Calculated properties

Ti3CoNi2 (P4/mmm) by r2SCAN with spin–orbit coupling => magnetic anisotropy constant -0.019 MJ/m³, magnetic anisotropy energy -0.0093 meV per magnetic atom
Ca2BiF (P21/c, No. 14), F_Bi by DD-RSH-CAM (remark: further charges may be stable) => transition level above valence band (+2/+1) 0.72 eV, transition level below conduction band (+2/+1) 1.03 eV, transition level above valence band (+1/0) 1.28 eV, transition level below conduction band (+1/0) 0.47 eV